First-principles data

rubidium calcium thorium selenide (Rb2CaThSe4) in P2/m, no. 10 was studied in r2SCAN+rVV10, where its hole mass (at 19° from [101]) equals 0.99 m_e, its hole mass (along b) equals 1.2 m_e and its hole mass (at 12° from [10−1]) equals 3.6 m_e. KNa2Tl3F6 in C2/m was studied in r²SCAN, where its hole mass (along b) equals 2.4 m_e, its hole mass (at 11° from [101]) equals 4.0 m_e and its hole mass (at 22° from c) equals 16 m_e. Within r2SCAN+rVV10, C3H14Cl5N in Cc, no. 9 is found to have a hole mass (along a) of 6.2 m_e, a hole mass (normal to the ab plane) of 22 m_e and a hole mass (along b) of 24 m_e. Within r2SCAN+rVV10, barium copper scandium selenide (BaCuScSe3) in P21/m, no. 11 is found to have a hole mass (along b) of 0.39 m_e, a hole mass (at 11° from [101]) of 1.9 m_e and a hole mass (at 6° from [10−1]) of 8.6 m_e. Within r²SCAN, KLiPO3F·H2O in P21/c, no. 14 is found to have a hole mass (along b) of 28 m_e and a hole mass (at 22° from the normal to the bc plane) of 28 m_e. cobalt chromium titanium oxide (CoCr2TiO6) in R3, no. 146 was studied in r2SCAN+U, where its hole mass (in the ab plane) equals 15 m_e and its hole mass (along c) equals 9.5 m_e. Within r2SCAN+U+rVV10, rubidium nickel scandium chloride (RbNiScCl6) in P312, no. 149 is found to have a hole mass (in the ab plane) of 4.8 m_e and a hole mass (along c) of 28 m_e. calcium neptunium oxide (Ca2NpO5) in Cmcm, no. 63 was studied in r²SCAN, where its hole mass (along a) equals 12 m_e.